Simulation summary

When a Zn atom (neighbours O at 2.00, 2.06, 2.13 and 2.17 Å; H at 1.85 Å; nearest metal Ga at 3.01 Å; 1.85 Å from the defect) at interstitial H (charge 0; as H on metal; nearest metals Zn at 1.9 Å, Zn at 2.5 Å, Ga at 2.5 Å, Zn at 2.7 Å and Ga at 3.0 Å) in amorphous 1:3:2 indium-gallium-zinc oxide is calculated with r2SCAN meta-GGA (remark: a learned potential made the glass; the structure isn't a minimum in HSE06; the isotropic part lacks core polarization; this form is never the stable one in HSE06), the isotropic ⁶⁷Zn hyperfine coupling is -21.3 MHz, the principal ⁶⁷Zn hyperfine value (smallest in size) is -4.8 MHz, the principal ⁶⁷Zn hyperfine value (middle in size) is -26.6 MHz and the principal ⁶⁷Zn hyperfine value (largest in size) is -32.4 MHz. When a Zn atom (neighbours O at 1.94, 1.95 and 1.95 Å; nearest metal Zn at 2.74 Å; 2.08 Å from the defect) at an O vacancy (charge +1; the missing O was bonded to 4 Zn; nearest metals Zn at 2.0 Å, Zn at 2.1 Å, Zn at 2.2 Å, Zn at 3.2 Å and Zn at 3.3 Å) in amorphous 1:1:4 indium-gallium-zinc oxide is calculated with HSE06 on r2SCAN geometries (remark: not checked against measurements; a learned potential made the glass; the isotropic part lacks core polarization; this form is never the stable one in HSE06), the isotropic ⁶⁷Zn hyperfine coupling is 177 MHz, the principal ⁶⁷Zn hyperfine value (smallest in size) is 167 MHz, the principal ⁶⁷Zn hyperfine value (middle in size) is 169 MHz and the principal ⁶⁷Zn hyperfine value (largest in size) is 195 MHz.